Relaxed structures from a DFT study of Ir at the Σ5 (310)[001] symmetric tilt grain boundary in bcc Mo

They can include metastable forms and reference structures, such as a clean host or a free molecule. Learned potentials proposed many of the starting structures, and made any amorphous part.

A periodic cell (IrMo129), relaxed in r2SCAN with the first 15 atoms held:
130
Lattice="7.8769 4.9818 0 -7.8769 4.9818 0 0 0 26.3914" pbc="T T T"
Mo -4.726 4.444 0
Mo -1.575 4.444 0
Mo 1.575 4.444 0
Mo 4.726 4.444 0
Mo 0 9.426 0
Mo -1.998 1.502 1.194
Mo 1.153 1.502 1.194
Mo -3.573 6.484 1.194
Mo -0.422 6.484 1.194
Mo 2.728 6.484 1.194
Mo -1.153 1.502 25.198
Mo 1.998 1.502 25.198
Mo -2.728 6.484 25.198
Mo 0.422 6.484 25.198
Mo 3.573 6.484 25.198
Mo -3.467 3.498 2.114
Mo -0.316 3.498 2.113
Mo 2.834 3.498 2.115
Mo -1.893 8.479 2.113
Mo 1.258 8.48 2.113
Mo -0.334 0.487 3.112
Mo -5.06 5.468 3.113
Mo -1.909 5.47 3.114
Mo 1.242 5.468 3.111
Mo 4.393 5.469 3.111
Mo -1.899 2.496 4.117
Mo 1.252 2.495 4.118
Mo -3.475 7.477 4.118
Mo -0.323 7.477 4.118
Mo 2.828 7.478 4.117
Mo -6.622 4.479 5.101
Mo -3.471 4.481 5.105
Mo -0.323 4.479 5.1
Mo 2.828 4.478 5.102
Mo 5.98 4.479 5.101
Mo -0.324 1.488 6.097
Mo -5.048 6.468 6.097
Mo -1.898 6.47 6.106
Mo 1.253 6.469 6.095
Mo 4.404 6.469 6.095
Mo -5.045 3.486 7.101
Mo -1.896 3.485 7.105
Mo 1.256 3.485 7.101
Mo 4.406 3.486 7.105
Mo -0.322 8.467 7.102
Mo -6.609 5.481 8.091
Mo -3.468 5.48 8.108
Mo -0.32 5.47 8.092
Mo 2.825 5.479 8.086
Mo 5.983 5.475 8.102
Mo -3.465 2.479 9.082
Mo -0.316 2.472 9.089
Mo 2.843 2.476 9.086
Mo -1.888 7.463 9.093
Mo 1.26 7.459 9.08
Mo -5.068 4.472 10.092
Mo -1.911 4.475 10.094
Mo 1.265 4.467 10.083
Mo 4.388 4.5 10.069
Mo -0.307 9.478 10.066
Mo -1.878 1.444 11.1
Mo 1.285 1.477 11.095
Mo -0.275 6.419 11.055
Mo -3.42 6.471 11.116
Mo 2.845 6.455 11.076
Ir -1.886 8.468 11.934
Mo -3.571 3.46 12.006
Mo -0.403 3.48 12.005
Mo 2.797 3.482 11.991
Mo 1.113 8.448 12.012
Mo 0.001 0.578 13.219
Mo -4.729 5.52 13.184
Mo 1.572 5.526 13.185
Mo -1.584 5.589 13.165
Mo 4.716 5.558 13.231
Mo -2.74 3.501 14.386
Mo 0.399 3.497 14.387
Mo 3.539 3.475 14.4
Mo -1.222 8.458 14.382
Mo 1.98 8.467 14.386
Mo -1.28 1.492 15.305
Mo 1.875 1.489 15.302
Mo -2.855 6.468 15.327
Mo 0.29 6.49 15.29
Mo 3.451 6.471 15.299
Mo -4.409 4.499 16.303
Mo -1.252 4.504 16.306
Mo 1.897 4.502 16.308
Mo 5.054 4.494 16.307
Mo 0.316 9.477 16.296
Mo -2.836 2.488 17.309
Mo 0.315 2.488 17.309
Mo 3.462 2.488 17.317
Mo -1.26 7.473 17.315
Mo 1.886 7.473 17.313
Mo -5.984 5.488 18.296
Mo -2.832 5.484 18.301
Mo 0.318 5.489 18.293
Mo 3.469 5.487 18.293
Mo 6.619 5.487 18.294
Mo -4.407 3.496 19.287
Mo -1.257 3.496 19.288
Mo 1.893 3.496 19.29
Mo 5.044 3.494 19.29
Mo 0.32 8.478 19.287
Mo 0.32 1.495 20.296
Mo -4.408 6.477 20.297
Mo -1.256 6.477 20.298
Mo 1.895 6.476 20.297
Mo 5.046 6.478 20.296
Mo -5.979 4.485 21.29
Mo -2.828 4.484 21.291
Mo 0.323 4.486 21.289
Mo 3.473 4.486 21.29
Mo 6.624 4.486 21.29
Mo -1.252 2.5 22.274
Mo 1.898 2.5 22.275
Mo -2.828 7.482 22.275
Mo 0.323 7.482 22.274
Mo 3.474 7.482 22.274
Mo 0.331 0.491 23.279
Mo -4.394 5.472 23.281
Mo -1.243 5.472 23.28
Mo 1.907 5.472 23.28
Mo 5.058 5.473 23.28
Mo -2.836 3.5 24.28
Mo 0.314 3.5 24.279
Mo 3.465 3.5 24.28
Mo -1.261 8.482 24.28
Mo 1.89 8.482 24.279

A periodic cell (IrMo129), relaxed in r2SCAN with the first 15 atoms held:
130
Lattice="7.8769 4.9818 0 -7.8769 4.9818 0 0 0 26.3914" pbc="T T T"
Mo -4.726 4.444 0
Mo -1.575 4.444 0
Mo 1.575 4.444 0
Mo 4.726 4.444 0
Mo 0 9.426 0
Mo -1.998 1.502 1.194
Mo 1.153 1.502 1.194
Mo -3.573 6.484 1.194
Mo -0.422 6.484 1.194
Mo 2.728 6.484 1.194
Mo -1.153 1.502 25.198
Mo 1.998 1.502 25.198
Mo -2.728 6.484 25.198
Mo 0.422 6.484 25.198
Mo 3.573 6.484 25.198
Mo -3.469 3.498 2.114
Mo -0.318 3.497 2.115
Mo 2.833 3.498 2.116
Mo -1.893 8.48 2.114
Mo 1.257 8.48 2.115
Mo -0.336 0.487 3.114
Mo -5.062 5.468 3.113
Mo -1.911 5.468 3.112
Mo 1.24 5.468 3.112
Mo 4.392 5.468 3.112
Mo -1.902 2.496 4.12
Mo 1.248 2.495 4.119
Mo -3.478 7.478 4.118
Mo -0.327 7.477 4.118
Mo 2.825 7.476 4.119
Mo -6.627 4.481 5.103
Mo -3.476 4.48 5.103
Mo -0.325 4.478 5.102
Mo 2.826 4.48 5.105
Mo 5.976 4.481 5.103
Mo -0.328 1.489 6.102
Mo -5.054 6.47 6.096
Mo -1.902 6.469 6.094
Mo 1.25 6.468 6.093
Mo 4.4 6.469 6.097
Mo -5.053 3.488 7.105
Mo -1.901 3.487 7.112
Mo 1.25 3.487 7.105
Mo 4.402 3.488 7.106
Mo -0.325 8.469 7.102
Mo -6.625 5.482 8.101
Mo -3.474 5.477 8.1
Mo -0.323 5.474 8.093
Mo 2.826 5.476 8.102
Mo 5.978 5.476 8.104
Mo -3.469 2.476 9.081
Mo -0.32 2.483 9.1
Mo 2.829 2.481 9.082
Mo -1.889 7.458 9.082
Mo 1.265 7.466 9.065
Mo -5.06 4.493 10.087
Mo -1.912 4.481 10.095
Mo 1.239 4.486 10.091
Mo 4.398 4.481 10.095
Mo -0.33 9.468 10.086
Mo -0.299 6.452 11.048
Mo -1.874 1.479 11.106
Mo 1.272 1.477 11.098
Mo -3.462 6.446 11.084
Mo 2.843 6.454 11.088
Mo -3.578 3.453 12.006
Mo -0.453 3.496 12.038
Mo 2.739 3.475 12.006
Mo -1.974 8.434 12
Mo 1.162 8.452 11.993
Mo 0.011 0.516 13.19
Mo -4.673 5.507 13.226
Mo 1.526 5.507 13.164
Mo 4.719 5.496 13.199
Ir -1.567 5.738 13.2
Mo -2.695 3.498 14.354
Mo 0.428 3.454 14.388
Mo 3.564 3.469 14.402
Mo -1.175 8.435 14.394
Mo 1.99 8.456 14.387
Mo -1.275 1.481 15.286
Mo 1.884 1.473 15.304
Mo 0.313 6.448 15.309
Mo -2.851 6.454 15.343
Mo 3.457 6.461 15.293
Mo -4.39 4.49 16.302
Mo -1.24 4.485 16.299
Mo 1.908 4.497 16.306
Mo 5.055 4.49 16.306
Mo 0.327 9.466 16.297
Mo -2.829 2.486 17.291
Mo 0.319 2.479 17.311
Mo 3.462 2.487 17.327
Mo -1.26 7.461 17.31
Mo 1.899 7.466 17.31
Mo -5.975 5.479 18.292
Mo -2.827 5.477 18.301
Mo 0.324 5.479 18.294
Mo 3.476 5.485 18.293
Mo 6.626 5.479 18.29
Mo -4.402 3.489 19.287
Mo -1.252 3.488 19.281
Mo 1.9 3.49 19.287
Mo 5.049 3.489 19.29
Mo 0.323 8.472 19.286
Mo 0.324 1.489 20.296
Mo -4.402 6.47 20.298
Mo -1.25 6.471 20.298
Mo 1.902 6.472 20.296
Mo 5.052 6.472 20.29
Mo -5.975 4.481 21.287
Mo -2.824 4.479 21.29
Mo 0.327 4.48 21.29
Mo 3.477 4.482 21.289
Mo 6.629 4.482 21.29
Mo -1.248 2.497 22.272
Mo 1.902 2.496 22.273
Mo -2.823 7.478 22.275
Mo 0.328 7.479 22.274
Mo 3.479 7.478 22.273
Mo 0.334 0.488 23.28
Mo -4.391 5.47 23.28
Mo -1.24 5.469 23.28
Mo 1.91 5.469 23.279
Mo 5.061 5.47 23.278
Mo -2.833 3.498 24.279
Mo 0.317 3.499 24.28
Mo 3.468 3.498 24.279
Mo -1.258 8.479 24.279
Mo 1.893 8.48 24.277

A periodic cell (IrMo129), relaxed in r2SCAN with the first 15 atoms held:
130
Lattice="7.8769 4.9818 0 -7.8769 4.9818 0 0 0 26.3914" pbc="T T T"
Mo -4.726 4.444 0
Mo -1.575 4.444 0
Mo 1.575 4.444 0
Mo 4.726 4.444 0
Mo 0 9.426 0
Mo -1.998 1.502 1.194
Mo 1.153 1.502 1.194
Mo -3.573 6.484 1.194
Mo -0.422 6.484 1.194
Mo 2.728 6.484 1.194
Mo -1.153 1.502 25.198
Mo 1.998 1.502 25.198
Mo -2.728 6.484 25.198
Mo 0.422 6.484 25.198
Mo 3.573 6.484 25.198
Mo -3.473 3.493 2.116
Mo -0.322 3.492 2.115
Mo 2.83 3.492 2.113
Mo -1.897 8.475 2.113
Mo 1.254 8.475 2.113
Mo -0.34 0.479 3.11
Mo -5.067 5.46 3.112
Mo -1.915 5.46 3.11
Mo 1.237 5.46 3.11
Mo 4.387 5.459 3.11
Mo -1.909 2.483 4.117
Mo 1.244 2.484 4.116
Mo -3.483 7.464 4.118
Mo -0.331 7.465 4.118
Mo 2.82 7.464 4.116
Mo -6.633 4.465 5.101
Mo -3.482 4.467 5.112
Mo -0.33 4.464 5.103
Mo 2.82 4.464 5.103
Mo 5.969 4.466 5.102
Mo -0.335 1.47 6.093
Mo -5.06 6.452 6.1
Mo -1.913 6.451 6.093
Mo 1.239 6.453 6.092
Mo 4.391 6.452 6.097
Mo -5.06 3.464 7.101
Mo -1.912 3.466 7.1
Mo 1.235 3.472 7.095
Mo 4.393 3.464 7.107
Mo -0.328 8.452 7.095
Mo -6.637 5.453 8.094
Mo -3.485 5.457 8.116
Mo -0.333 5.452 8.097
Mo 2.819 5.453 8.104
Mo 5.964 5.461 8.1
Mo -1.882 7.466 9.047
Mo -3.479 2.443 9.091
Mo -0.316 2.441 9.078
Mo 2.81 2.462 9.081
Mo 1.238 7.424 9.076
Mo -5.11 4.413 10.067
Mo -1.895 4.43 10.068
Mo 4.372 4.433 10.098
Mo 1.236 4.463 10.093
Mo -0.362 9.44 10.092
Ir -3.446 6.362 11
Mo 1.308 1.44 11.07
Mo -1.878 1.455 11.095
Mo -0.363 6.439 11.067
Mo 2.832 6.445 11.104
Mo -3.578 3.546 11.977
Mo -0.416 3.474 11.991
Mo 2.698 3.451 12.043
Mo -2.063 8.433 12.046
Mo 1.126 8.441 12.004
Mo 0.019 0.562 13.184
Mo -1.563 5.533 13.221
Mo 1.557 5.533 13.203
Mo 4.724 5.524 13.176
Mo -4.686 5.644 13.263
Mo -2.75 3.497 14.381
Mo 0.403 3.5 14.402
Mo 3.549 3.531 14.416
Mo -1.167 8.494 14.379
Mo 1.997 8.519 14.368
Mo -1.259 1.512 15.304
Mo 1.889 1.516 15.318
Mo -2.842 6.501 15.306
Mo 0.31 6.494 15.305
Mo 3.461 6.5 15.306
Mo -4.393 4.521 16.304
Mo -1.248 4.519 16.309
Mo 1.9 4.527 16.317
Mo 5.061 4.528 16.311
Mo 0.335 9.504 16.302
Mo -2.827 2.511 17.311
Mo 0.32 2.513 17.32
Mo 3.477 2.513 17.317
Mo -1.247 7.492 17.311
Mo 1.902 7.495 17.305
Mo -5.975 5.506 18.298
Mo -2.824 5.505 18.297
Mo 0.326 5.507 18.299
Mo 3.477 5.508 18.299
Mo 6.628 5.505 18.297
Mo -4.4 3.512 19.289
Mo -1.25 3.511 19.289
Mo 1.901 3.512 19.294
Mo 5.054 3.513 19.291
Mo 0.326 8.494 19.288
Mo 0.325 1.508 20.3
Mo -4.401 6.491 20.299
Mo -1.25 6.491 20.298
Mo 1.901 6.492 20.297
Mo 5.052 6.491 20.298
Mo -5.973 4.497 21.292
Mo -2.823 4.497 21.292
Mo 0.328 4.497 21.292
Mo 3.48 4.497 21.291
Mo 6.631 4.497 21.29
Mo -1.248 2.51 22.276
Mo 1.903 2.509 22.277
Mo -2.824 7.491 22.276
Mo 0.328 7.492 22.275
Mo 3.478 7.492 22.276
Mo 0.335 0.497 23.281
Mo -4.391 5.479 23.28
Mo -1.241 5.479 23.281
Mo 1.909 5.479 23.28
Mo 5.061 5.479 23.28
Mo -2.836 3.504 24.281
Mo 0.315 3.504 24.28
Mo 3.466 3.504 24.279
Mo -1.26 8.486 24.279
Mo 1.891 8.485 24.28

A periodic cell (IrMo129), relaxed in r2SCAN with the first 15 atoms held:
130
Lattice="7.8769 4.9818 0 -7.8769 4.9818 0 0 0 26.3914" pbc="T T T"
Mo -4.726 4.444 0
Mo -1.575 4.444 0
Mo 1.575 4.444 0
Mo 4.726 4.444 0
Mo 0 9.426 0
Mo -1.998 1.502 1.194
Mo 1.153 1.502 1.194
Mo -3.573 6.484 1.194
Mo -0.422 6.484 1.194
Mo 2.728 6.484 1.194
Mo -1.153 1.502 25.198
Mo 1.998 1.502 25.198
Mo -2.728 6.484 25.198
Mo 0.422 6.484 25.198
Mo 3.573 6.484 25.198
Mo -3.471 3.497 2.112
Mo -0.32 3.495 2.111
Mo 2.83 3.496 2.113
Mo -1.896 8.477 2.113
Mo 1.255 8.477 2.114
Mo -0.338 0.482 3.112
Mo -5.065 5.465 3.11
Mo -1.913 5.466 3.11
Mo 1.235 5.464 3.11
Mo 4.386 5.465 3.109
Mo -1.906 2.491 4.117
Mo 1.242 2.49 4.117
Mo -3.483 7.472 4.118
Mo -0.332 7.476 4.132
Mo 2.818 7.473 4.118
Mo -6.635 4.473 5.102
Mo -3.483 4.474 5.099
Mo -0.332 4.472 5.101
Mo 2.819 4.475 5.1
Mo 5.972 4.473 5.098
Mo -0.337 1.48 6.098
Mo -5.055 6.468 6.087
Mo -1.909 6.463 6.095
Mo 1.238 6.464 6.099
Mo 4.383 6.469 6.085
Mo -5.06 3.48 7.104
Mo -1.905 3.483 7.104
Mo 1.242 3.478 7.104
Mo 4.394 3.481 7.103
Mo -0.336 8.468 7.139
Mo -6.618 5.482 8.077
Mo -3.492 5.457 8.091
Mo -0.333 5.454 8.099
Mo 2.824 5.46 8.092
Mo 5.942 5.492 8.057
Mo -0.325 2.425 9.099
Mo -3.471 2.468 9.082
Mo 2.82 2.465 9.081
Mo -1.931 7.422 9.061
Mo 1.268 7.428 9.074
Ir -0.373 9.439 10.036
Mo -5.109 4.478 10.084
Mo -1.922 4.477 10.088
Mo 1.249 4.474 10.088
Mo 4.428 4.482 10.077
Mo -0.312 6.476 11.048
Mo -1.891 1.488 11.108
Mo 1.285 1.477 11.113
Mo -3.458 6.457 11.074
Mo 2.841 6.46 11.075
Mo -3.584 3.482 12.006
Mo -0.412 3.484 11.997
Mo 2.761 3.496 11.995
Mo -1.995 8.441 12.024
Mo 1.163 8.431 12.027
Mo 0.023 0.537 13.203
Mo -4.721 5.547 13.19
Mo -1.564 5.544 13.186
Mo 1.585 5.524 13.192
Mo 4.744 5.504 13.185
Mo -2.725 3.486 14.38
Mo 0.421 3.481 14.388
Mo 3.564 3.473 14.402
Mo -1.157 8.458 14.392
Mo 2.005 8.463 14.377
Mo -1.248 1.48 15.299
Mo 1.897 1.482 15.312
Mo -2.829 6.469 15.306
Mo 0.326 6.469 15.305
Mo 3.479 6.465 15.304
Mo -4.382 4.499 16.308
Mo -1.233 4.498 16.299
Mo 1.914 4.498 16.306
Mo 5.065 4.499 16.307
Mo 0.343 9.482 16.314
Mo -2.816 2.489 17.309
Mo 0.332 2.49 17.31
Mo 3.483 2.489 17.315
Mo -1.242 7.47 17.309
Mo 1.911 7.471 17.307
Mo -5.969 5.485 18.297
Mo -2.818 5.485 18.295
Mo 0.333 5.485 18.295
Mo 3.484 5.486 18.295
Mo 6.634 5.485 18.294
Mo -4.393 3.493 19.288
Mo -1.243 3.494 19.287
Mo 1.908 3.494 19.289
Mo 5.059 3.494 19.288
Mo 0.333 8.475 19.29
Mo 0.333 1.494 20.296
Mo -4.393 6.474 20.298
Mo -1.243 6.475 20.297
Mo 1.907 6.476 20.296
Mo 5.058 6.475 20.297
Mo -5.968 4.483 21.29
Mo -2.817 4.484 21.29
Mo 0.333 4.484 21.29
Mo 3.484 4.484 21.29
Mo 6.635 4.484 21.29
Mo -1.244 2.499 22.274
Mo 1.907 2.499 22.275
Mo -2.82 7.481 22.274
Mo 0.331 7.481 22.274
Mo 3.482 7.481 22.274
Mo 0.337 0.49 23.28
Mo -4.389 5.471 23.281
Mo -1.238 5.471 23.28
Mo 1.912 5.471 23.28
Mo 5.064 5.471 23.281
Mo -2.832 3.499 24.279
Mo 0.318 3.499 24.279
Mo 3.469 3.5 24.28
Mo -1.257 8.481 24.279
Mo 1.894 8.481 24.28

A periodic cell (IrMo130), relaxed in r2SCAN with the first 15 atoms held:
131
Lattice="7.8769 4.9818 0 -7.8769 4.9818 0 0 0 26.3914" pbc="T T T"
Mo -4.726 4.444 0
Mo -1.575 4.444 0
Mo 1.575 4.444 0
Mo 4.726 4.444 0
Mo 0 9.426 0
Mo -1.998 1.502 1.194
Mo 1.153 1.502 1.194
Mo -3.573 6.484 1.194
Mo -0.422 6.484 1.194
Mo 2.728 6.484 1.194
Mo -1.153 1.502 25.198
Mo 1.998 1.502 25.198
Mo -2.728 6.484 25.198
Mo 0.422 6.484 25.198
Mo 3.573 6.484 25.198
Mo -3.493 3.493 2.097
Mo -0.343 3.492 2.099
Mo 2.809 3.493 2.098
Mo -1.917 8.474 2.098
Mo 1.233 8.475 2.097
Mo -0.377 0.48 3.09
Mo -5.102 5.463 3.088
Mo -1.951 5.463 3.088
Mo 1.2 5.464 3.093
Mo 4.35 5.463 3.094
Mo -1.963 2.489 4.097
Mo 1.188 2.49 4.091
Mo -3.537 7.472 4.093
Mo -0.388 7.473 4.098
Mo 2.764 7.471 4.095
Mo -6.706 4.473 5.067
Mo -3.553 4.471 5.065
Mo -0.401 4.473 5.069
Mo 2.75 4.477 5.07
Mo 5.9 4.476 5.073
Mo -1.991 6.462 6.049
Mo -0.421 1.481 6.057
Mo -5.145 6.463 6.054
Mo 1.158 6.464 6.064
Mo 4.307 6.464 6.069
Mo -5.165 3.472 7.06
Mo -2.017 3.48 7.068
Mo 1.138 3.487 7.055
Mo 4.294 3.483 7.061
Mo -0.438 8.458 7.072
Mo -6.759 5.461 8.035
Mo -3.604 5.455 8.022
Mo -0.442 5.459 8.035
Mo 2.712 5.469 8.063
Mo 5.854 5.471 8.056
Mo -0.494 2.498 9.009
Mo 2.683 2.483 8.999
Mo -2.029 7.467 9.005
Mo 1.117 7.454 9.042
Mo -3.621 2.476 9.058
Mo -5.25 4.428 10.011
Mo 1.135 4.483 10.042
Mo -2.074 4.467 10.053
Mo 4.273 4.469 10.056
Mo -0.477 9.447 10.069
Mo 1.006 1.567 10.874
Mo -3.689 6.417 10.866
Mo -2.037 1.486 11.044
Mo -0.458 6.385 10.961
Mo 2.739 6.441 11.046
Mo 2.681 3.414 12.02
Mo -0.53 3.525 11.987
Mo -2.11 8.391 12.007
Mo -3.764 3.542 12.076
Mo 0.937 8.213 12.105
Ir -5.581 5.455 12.657
Mo -0.254 0.566 13.132
Mo 4.697 5.559 13.171
Mo 1.736 5.534 13.263
Mo -0.926 5.75 13.401
Mo -3.347 6.229 13.376
Mo 0.593 3.406 14.366
Mo -2.543 3.518 14.359
Mo 3.661 3.545 14.446
Mo -1.145 8.482 14.418
Mo 2.146 8.497 14.437
Mo -1.148 1.494 15.343
Mo 2.089 1.453 15.272
Mo 0.522 6.532 15.442
Mo 3.617 6.508 15.361
Mo -2.59 6.496 15.643
Mo -4.224 4.497 16.334
Mo 0.476 9.514 16.323
Mo -1.058 4.467 16.362
Mo 2.033 4.504 16.353
Mo 5.175 4.526 16.387
Mo 0.46 2.494 17.341
Mo -2.69 2.513 17.351
Mo 3.579 2.517 17.39
Mo -1.084 7.514 17.414
Mo 2.046 7.492 17.369
Mo -5.859 5.502 18.319
Mo 3.594 5.504 18.344
Mo 6.748 5.504 18.335
Mo -2.708 5.478 18.394
Mo 0.452 5.489 18.356
Mo -4.292 3.507 19.324
Mo -1.142 3.498 19.331
Mo 2 3.499 19.329
Mo 5.153 3.508 19.347
Mo 0.442 8.497 19.334
Mo 0.413 1.504 20.326
Mo -4.318 6.484 20.34
Mo -1.161 6.485 20.343
Mo 1.989 6.483 20.336
Mo 5.138 6.488 20.33
Mo -5.904 4.492 21.316
Mo -2.752 4.486 21.334
Mo 0.401 4.488 21.322
Mo 3.549 4.493 21.322
Mo 6.7 4.494 21.321
Mo -1.19 2.504 22.298
Mo 1.96 2.503 22.298
Mo -2.767 7.486 22.303
Mo 0.386 7.487 22.3
Mo 3.537 7.487 22.297
Mo 0.373 0.492 23.296
Mo -4.353 5.474 23.301
Mo -1.202 5.473 23.303
Mo 1.949 5.473 23.301
Mo 5.1 5.474 23.297
Mo -2.813 3.496 24.3
Mo 0.339 3.497 24.297
Mo 3.491 3.5 24.294
Mo -1.235 8.481 24.295
Mo 1.915 8.481 24.293

A periodic cell (IrMo130), relaxed in r2SCAN with the first 15 atoms held:
131
Lattice="7.8769 4.9818 0 -7.8769 4.9818 0 0 0 26.3914" pbc="T T T"
Mo -4.726 4.444 0
Mo -1.575 4.444 0
Mo 1.575 4.444 0
Mo 4.726 4.444 0
Mo 0 9.426 0
Mo -1.998 1.502 1.194
Mo 1.153 1.502 1.194
Mo -3.573 6.484 1.194
Mo -0.422 6.484 1.194
Mo 2.728 6.484 1.194
Mo -1.153 1.502 25.198
Mo 1.998 1.502 25.198
Mo -2.728 6.484 25.198
Mo 0.422 6.484 25.198
Mo 3.573 6.484 25.198
Mo -3.455 3.497 2.098
Mo -0.305 3.498 2.095
Mo 2.845 3.497 2.095
Mo -1.88 8.478 2.095
Mo 1.271 8.478 2.093
Mo -0.321 0.488 3.088
Mo -5.048 5.468 3.089
Mo -1.897 5.466 3.092
Mo 1.253 5.468 3.093
Mo 4.404 5.468 3.091
Mo -1.88 2.497 4.091
Mo 1.271 2.499 4.092
Mo -3.455 7.478 4.088
Mo -0.304 7.481 4.092
Mo 2.845 7.481 4.093
Mo -6.599 4.48 5.064
Mo -3.446 4.483 5.074
Mo -0.297 4.485 5.072
Mo 2.853 4.484 5.069
Mo 6.005 4.483 5.07
Mo -0.288 1.496 6.055
Mo -5.016 6.471 6.052
Mo -1.864 6.474 6.057
Mo 1.281 6.476 6.062
Mo 4.432 6.478 6.053
Mo 4.445 3.491 7.039
Mo -5.017 3.493 7.064
Mo -1.865 3.496 7.06
Mo 1.287 3.495 7.062
Mo -0.283 8.47 7.063
Mo -6.577 5.475 8.023
Mo 2.862 5.494 8.046
Mo 6.032 5.493 8.036
Mo -3.426 5.487 8.054
Mo -0.278 5.48 8.066
Mo -3.432 2.499 9.026
Mo -0.276 2.496 9.037
Mo 2.884 2.489 9
Mo -1.833 7.462 9.026
Mo 1.3 7.468 9.047
Mo 4.522 4.541 9.931
Mo -5.003 4.486 10.042
Mo -1.869 4.495 10.034
Mo 1.296 4.494 10.043
Mo -0.266 9.464 10.031
Mo 1.309 1.446 10.904
Mo -1.834 1.493 11.038
Mo -3.386 6.437 11.036
Mo -0.261 6.452 11.071
Mo 2.858 6.477 11.06
Mo 3.145 3.635 11.729
Mo -3.522 3.442 11.979
Mo -0.482 3.519 11.98
Mo -1.884 8.456 11.955
Mo 1.201 8.451 11.984
Mo -0.056 0.459 13.207
Ir 1.582 2.514 13.194
Mo -4.664 5.436 13.185
Mo 1.575 5.417 13.195
Mo -1.612 5.567 13.202
Mo 4.769 5.571 13.19
Mo -2.839 3.471 14.439
Mo 3.637 3.52 14.415
Mo -1.2 8.425 14.411
Mo 1.952 8.448 14.411
Mo 0.016 3.63 14.662
Mo 0.294 6.476 15.333
Mo 3.413 6.452 15.322
Mo -1.337 1.456 15.357
Mo -2.889 6.475 15.354
Mo 1.844 1.446 15.485
Mo 1.856 4.495 16.349
Mo -4.46 4.484 16.361
Mo 5.019 4.497 16.358
Mo 0.278 9.469 16.351
Mo -1.369 4.542 16.459
Mo 1.853 7.469 17.345
Mo -2.89 2.481 17.367
Mo 0.27 2.488 17.391
Mo 3.43 2.498 17.355
Mo -1.293 7.481 17.365
Mo 0.29 5.494 18.347
Mo 3.432 5.482 18.328
Mo 6.579 5.487 18.34
Mo -6.023 5.477 18.37
Mo -2.878 5.492 18.356
Mo -4.444 3.489 19.329
Mo 1.864 3.495 19.33
Mo 5.015 3.496 19.332
Mo 0.291 8.476 19.328
Mo -1.294 3.492 19.352
Mo 0.289 1.49 20.34
Mo -4.438 6.478 20.337
Mo -1.282 6.478 20.338
Mo 1.868 6.476 20.329
Mo 5.014 6.475 20.335
Mo -6.001 4.479 21.328
Mo -2.851 4.483 21.323
Mo 0.302 4.484 21.322
Mo 3.451 4.485 21.321
Mo 6.6 4.482 21.319
Mo -1.27 2.496 22.305
Mo 1.881 2.499 22.301
Mo -2.845 7.479 22.301
Mo 0.307 7.481 22.3
Mo 3.455 7.48 22.301
Mo 0.322 0.486 23.303
Mo -4.405 5.47 23.303
Mo -1.254 5.468 23.3
Mo 1.897 5.469 23.299
Mo 5.048 5.467 23.299
Mo -2.846 3.496 24.298
Mo 0.305 3.497 24.299
Mo 3.456 3.497 24.299
Mo -1.271 8.479 24.296
Mo 1.88 8.478 24.301
